First-principles data

compound; symmetry; functional; result
CuTi2Si2; No. 12; r2SCAN meta-GGA; "mass density 5.046 g/cm^3; ⟨d_NN⟩ 2.404 Å; lattice parameter along the a axis 9.543 Å; unit cell dimension b 3.701 Å; c 9.043 Å; cell angle beta (conventional cell) 117.4 degrees"
AgCdHgAlS4; Ama2; HSE06 hybrid DFT; "mass density 5.025 g/cm^3; ⟨d_NN⟩ 2.378 Å; lattice parameter along the a axis 7.879 Å; unit cell dimension b 7.996 Å; c 12.09 Å; average distance from Cd to its 4 nearest neighbors 2.512 Å"
Sc2Ti2Ni7Pd5; No. 121; r2SCAN meta-GGA; "mass density 8.763 g/cm^3; ⟨d_NN⟩ 2.626 Å; lattice parameter along the a axis 5.316 Å; c 15.14 Å; average distance from Pd to its 12 nearest neighbors 2.663 Å; average distance from Ni to its 12 nearest neighbors 2.666 Å"
CrMo3Fe2; Amm2; DFT (PBEsol); "mass density 9.460 g/cm^3; ⟨d_NN⟩ 2.524 Å; lattice parameter along the a axis 3.062 Å; unit cell dimension b 4.143 Å; c 12.50 Å; average distance from Cr to its 8 nearest neighbors 2.574 Å"